DFT results

LiNpSb2 (space group P4/nmm) by GGA-PBEsol -> f-electron excitation energy to the unoccupied bands in the Hubbard-I approximation 1.3 eV